wurtzite zinc sulfide (No. 186), +3% biaxial strain in the (0001) plane by GGA-PBEsol (remark: doubtful) => 300 K lattice thermal conductivity (LTC) transverse to the c axis 28.89 W/(m K), average lattice thermal conductivity of the isotopically pure crystal at 300 K 30.88 W/(m K) [experimental value: unstrained ZnS (wurtzite, P63mc): thermal conductivity = 27 W/(m K) (in the basal plane)]